Computed values

Within rev-vdW-DF2, Ta(CH₃)Cl₂_ad on N-term. ε-TaN(101̄1) is found to have a nearest surface N distance from adsorbate Ta of 1.99 Å, a shortest adsorbate-surface Ta-Ta bond length of 2.72 Å, a nearest surface Ta distance from adsorbate C of 2.46 Å, a nearest surface Ta distance from adsorbate H of 2.11 Å, a nearest surface Ta distance from adsorbate Cl of 2.58 Å and an intramolecular Ta–C bond length of the adsorbed species of 2.22 Å.